Calculated properties

Formula & Space group & System & Theory & Remark & Result & observed \\
\hline
K1 Mn1 P1 & P6$_{3}$/mmc & - & HSE & - & calculated bandgap 1.45 eV & - \\
Ba3 Mo2 O9 Zr1 & C2 & bands: r2scan, kelvin: 600 & r2SCAN+DMFT on the frontier bands at 600 K, paramagnetic & - & paramagnetic bandgap E$_{g}$ from DMFT in the frontier-band subspace 0.0 eV; long-lived local moment from DMFT on the frontier bands 1 Bohr magnetons & - \\
Ge2 La2 Pt1 & I4$_{1}$md & - & GGA-PBEsol & - & net magnetization 0.00 Bohr magnetons per atom & - \\
molybdenum tribromide (MoBr$_{3}$) & P$\bar{6}$2m & - & r2SCAN+rVV10 & - & density 4.86 g/cm³; cohesive energy E$_{c}$ 3.38 eV per atom & MoBr3 (phase not stated): density = 4.89 g/cm³ \\
H12 Mg3 Rh2 & P$\bar{3}$ & - & the RPA on a reaction (on r2SCAN's orbitals) & - & RPA H$_{2}$ removal energy averaged over the entire H$_{2}$ content 0.26 eV per molecule & - \\
Al2 Fe1 Rh1 & P$\bar{3}$m1 & - & r²SCAN & - & cell volume per atom 14.3 Å3/atom & - \\
Cr3O8 & P42/mcm & - & r2SCAN+U & - & largest atom-resolved magnetic moment 1.37 Bohr magnetons; magnetisation μ$_{0M}$ 0.00 T; magnetic energy difference ΔE = E$_{other}$ − E$_{FM}$ (lowest-energy other order) -17 meV per magnetic atom & - \\
Ti2TaVN6 & Cmcm & - & r²SCAN & - & cell volume per atom 11.2 Å3/atom & - \\
Ce3EuErN5 & P21/m & - & r²SCAN & 4f moments left out; the magnetic order is undecided & largest atom-resolved magnetic moment 6.52 Bohr magnetons; magnetisation μ$_{0M}$ 0.00 T; absolute value of the spin polarization at E$_{F}$ 0.00 %; magnetic energy difference ΔE = E$_{other}$ − E$_{FM}$ (lowest-energy other order) -2 meV per magnetic atom & - \\
Al1 Cd1 F7 Sr1 & Pnma & - & r²SCAN & - & net magnetization 0.00 Bohr magnetons per atom & - \\
C2 Mo7 & Cmcm & - & r²SCAN & - & cell volume per atom 13.5 Å3/atom & - \\
O4 Zn5 & R$\bar{3}$m & - & r²SCAN & - & calculated bandgap 0.00 eV & - \\
B2 Ti1 Zr2 & P4/mbm & - & r²SCAN & - & net magnetization 0.00 Bohr magnetons per atom & - \\
Ba1 Mn2 N2 & I4/mmm & - & r²SCAN & - & net magnetization 0.00 Bohr magnetons per atom & - \\
Cu1 Fe1 In2 O5 & P$\bar{6}$m2 & - & r2SCAN+U & - & energy gain of the lowest magnetic state found (collinear or noncollinear) over the trial's own order 13.2 meV per magnetic atom; stabilisation energy of non-collinear magnetic order at fixed crystal structure 17.2 meV per magnetic atom; angle between the closest noncollinear magnetic moments 120 degrees; energy lowering from the most stable collinear to a non-collinear spin structure 13.2 meV per magnetic atom; energy lowering from the most stable planar or collinear to a non-coplanar spin structure 0.0 meV per magnetic atom; energy gain of the most stable spin configuration, collinear or otherwise, over ferromagnetic alignment 207 meV per magnetic atom & - \\
MgNi3O6 & Cmmm & - & r²SCAN & - & density 5.40 g/cm³; ΔE vs. competing phases 42 meV atom⁻¹; cohesive energy E$_{c}$ 4.63 eV per atom & - \\
KCN & R3m & - & r²SCAN & - & net magnetization 0.00 Bohr magnetons per atom & - \\
O3 Sr5 & Cmcm & - & r²SCAN & - & formation energy -2.20 eV per atom & - \\
Au1 Ge1 Se3 & P2$_{1}$/m & - & r2SCAN+rVV10 & - & formation energy -0.20 eV per atom & - \\
Ca1 Hg1 Sn1 & Pnma & - & r2SCAN+rVV10 & - & formation energy -0.57 eV per atom & - \\
Mn1 O6 Sr1 W1 & Pna2$_{1}$ & - & r2SCAN+U & - & cell volume per atom 12.0 Å3/atom & - \\
Cu1 Ge1 Ni1 O4 & Imma & (001)-oriented surface & r2SCAN+U & may be polar & γ$_{surf}$ 1.33 J m⁻² & - \\
Si1 Te3 & Pna2$_{1}$ & - & r²SCAN & - & calculated smallest valence-to-conduction band separation at the same k-point 1.32 eV & - \\
Al1 Cr1 V1 & P$\bar{3}$m1 & (11$\bar{2}$1)-oriented surface & r²SCAN & - & work function Φ 4.07 eV & - \\